First-principles data

According to r2SCAN+rVV10, a free-standing (100) film of 8 cation layers cut from tetragonal (P42/nmc) ZrO2 (indexed on a 3.6 × 3.6 × 5.2 Å cell, with 1 NH3 taken up on each face per 37 Å² cell) (remark: not checked against measurements; it may have no barrier to the lower form; sensitive to the arrangement of H; only metastable) has a mean cation Bader charge QB in cation layer 7 from the higher-vacuum-level side of 2.69 e and a mean cation Bader charge QB in cation layer 8 from the higher-vacuum-level side of 2.62 e.
At the r2SCAN+rVV10 level, an unsupported (210) nanosheet of 26 cation layers taken from cubic rock-salt MgO (Fm-3m) (bare) (remark: not checked against measurements) shows a ⟨q_Bader⟩ of cations in cation layer 7 (surface layer = 1, average of both faces) of 1.67 e, a ⟨q_Bader⟩ of cations in cation layer 8 (surface layer = 1, average of both faces) of 1.67 e, a ⟨q_Bader⟩ of cations in cation layer 9 (surface layer = 1, average of both faces) of 1.67 e, a ⟨q_Bader⟩ of cations in cation layer 10 (surface layer = 1, average of both faces) of 1.67 e, a ⟨q_Bader⟩ of cations in cation layer 11 (surface layer = 1, average of both faces) of 1.67 e and a ⟨q_Bader⟩ of cations in cation layer 12 (surface layer = 1, average of both faces) of 1.67 e.
According to r2SCAN+rVV10, a polar o-phase (Pca21) HfO2 (011) film with 8 layers of metal ions and vacuum on both sides (polar axis c, at -1.5% biaxial strain, with 1 × (OH⁻ added on the positive face and H⁺ added on the negative face) per 36 Å² cell) (remark: not checked against measurements) has an average net cation charge from Bader analysis in cation layer 7, counted from the face with positive bound charge of 2.67 e and an average net cation charge from Bader analysis in cation layer 8, counted from the face with positive bound charge of 2.61 e.
At the r2SCAN+rVV10 level, a polar o-phase (Pca21) Hf0.5Zr0.5O2 (001) film with 12 layers of metal ions and vacuum on both sides (polar axis c, Hf and Zr in alternate planes, with 1 × (OH⁻ added on the positive face and H⁺ added on the negative face) per 26 Å² cell) (remark: not checked against measurements) shows an average net cation charge from Bader analysis in cation layer 7, counted from the face with positive bound charge of 2.67 e, an average net cation charge from Bader analysis in cation layer 8, counted from the face with positive bound charge of 2.67 e, an average net cation charge from Bader analysis in cation layer 9, counted from the face with positive bound charge of 2.67 e, an average net cation charge from Bader analysis in cation layer 10, counted from the face with positive bound charge of 2.67 e, an average net cation charge from Bader analysis in cation layer 11, counted from the face with positive bound charge of 2.67 e and an average net cation charge from Bader analysis in cation layer 12, counted from the face with positive bound charge of 2.62 e.
According to r2SCAN+rVV10, a freestanding (01-12)-oriented α-Al2O3 (corundum structure, R-3c) film 14 cation layers thick (indexed on a 4.8 × 4.8 × 13.0 Å cell, bare) (remark: not checked against measurements) has a ⟨q_Bader⟩ of cations in cation layer 7 (surface layer = 1, average of both faces) of 2.52 e.